| Compound | Symmetry | System | Method | Result |
|---|---|---|---|---|
| Ge5Si7 | Pmm2, no. 25 | Sn_Ge (site 4 of 5), dopant: Sn, 10% | DFT-HSE06 | a 3.936 Å; length of lattice vector b 3.941 Å; cell parameter along the c axis 16.71 Å; avg. dopant–NN distance (4 neighbors) 2.552 Å; per-atom volume change ΔV/V_0 1.994 % |
| Sr3BSbO3 | P6_3/mmc, no. 194 | - | DFT-HSE06 | calculated largest E_g near the Fermi energy 2.913 eV; calculated E_LUMO − E_HOMO 2.913 eV |
| SnSi6C7 | R3, no. 146 | V_Si^0 (site 2 of 2), cell size N_atoms = 28 | DFT-r2SCAN | mean outward displacement of first-shell atoms from the defect site 0.215 Å; displacement d_max of the most displaced host atom 0.249 Å |
| NbMnIrAl | F-43m, no. 216 | (110) surface plane, thickness t = 8.6 Å | PET-OMat-S (machine-learned potential) | surface formation energy 2.13 J m-2 |
| LaMnSbO6 | P312, no. 149 | O_i^0, cell size N_atoms = 27 | DFT-PBEsol | total magnetic moment per cell 9 Bohr magnetons; maximum site-projected spin moment 2.486 Bohr magnetons |
| 3R-AgInO2 | - | Sb_Ag, site fraction 1/7 | DFT-r2SCAN | total magnetic moment per cell 2 Bohr magnetons |
| Nb8Fe | Fmmm | (001) surface, 6.8 Å film | MACE-MPA-0 (machine-learned potential) | surface formation energy 2.17 J m-2 |
| Na4CdAs2 | R-3m, no. 166 | - | DD-RSH-CAM | calculated largest E_g near the Fermi energy 1.462 eV; calculated E_LUMO − E_HOMO 1.462 eV |
| Ta3Zn2N | P4_132, no. 213 | - | DFT-HSE06 | calculated band gap 0.00 eV |
| V5W2Cr | I4/mmm | (100) surface, 6.3 Å film | DFT-r2SCAN | surface formation energy 3.05 J m-2 |
| Ba2SrAu | P4/mmm | La substituting for Ba, 1 in 16 | r2SCAN+D4 | energy of substitution 0.21 eV |
| PdAu14In | Amm2, no. 38 | V_Au^0 (site 2 of 7), cell size N_atoms = 32 | DFT-r2SCAN | electronic density of states near the Fermi level (within about 0.4 eV) 0.266 states/eV per atom |